Calculated properties

| crystal | symmetry | theory | result |
|---|---|---|---|
| LaYAg2Bi4 | P4mm | r2SCAN+rVV10 | lanthanum electric field gradient (V_zz) 2.80 ×10²¹ V/m²; EFG asymmetry parameter η at the La site 0.00; La quadrupolar coupling magnitude 13.9 MHz; highest-frequency La NQR line 2.99 MHz; yttrium electric field gradient (V_zz) 0.03 ×10²¹ V/m²; silver electric field gradient (V_zz) 0.41 ×10²¹ V/m² |
| As1 Ba1 F1 Ga1 | P4/nmm, No. 129 | DFT (r2SCAN) | fluorine electric field gradient (V_zz) -0.74 ×10²¹ V/m²; EFG asymmetry parameter η at the F site 0.00 |
| SrMg3Cu | P21/m | DFT (r2SCAN) | strontium electric field gradient (V_zz) -2.14 ×10²¹ V/m²; EFG asymmetry parameter η at the Sr site 0.23; Sr quadrupolar coupling magnitude 15.8 MHz; highest-frequency Sr NQR line 2.62 MHz; copper electric field gradient (V_zz) 3.19 ×10²¹ V/m²; EFG asymmetry parameter η at the Cu site 0.58 |
| B2 Ge1 Rh5 Y2 | P4/mbm, No. 127 | DFT (r2SCAN) | yttrium electric field gradient (V_zz) -7.29 ×10²¹ V/m²; EFG asymmetry parameter η at the Y site 0.88; germanium electric field gradient (V_zz) 7.02 ×10²¹ V/m²; EFG asymmetry parameter η at the Ge site 0.00; Ge quadrupolar coupling magnitude 33.3 MHz; highest-frequency Ge NQR line 5.54 MHz |
| Ag1 S3 Ta1 | P2_1/m, No. 11 | r2SCAN+rVV10 | silver electric field gradient (V_zz) 13.3 ×10²¹ V/m²; EFG asymmetry parameter η at the Ag site 0.99; tantalum electric field gradient (V_zz) 20.5 ×10²¹ V/m²; EFG asymmetry parameter η at the Ta site 0.89; Ta quadrupolar coupling magnitude 1572 MHz; highest-frequency Ta NQR line 308 MHz |
| Ga4 La3 Rh4 | I-43m, No. 217 | DFT (r2SCAN) | gallium electric field gradient (V_zz) -9.25 ×10²¹ V/m²; EFG asymmetry parameter η at the Ga site 0.00; Ga quadrupolar coupling magnitude 38.2 MHz; highest-frequency Ga NQR line 19.1 MHz |
| Ba2 Rh1 Sn6 | P-3m1, No. 164 | DFT (r2SCAN) | tin electric field gradient (V_zz) -13.4 ×10²¹ V/m²; EFG asymmetry parameter η at the Sn site 0.07 |
| Ni12Sn3Si | P4/mmm | DFT (r2SCAN) | silicon electric field gradient (V_zz) -0.53 ×10²¹ V/m²; EFG asymmetry parameter η at the Si site 0.00 |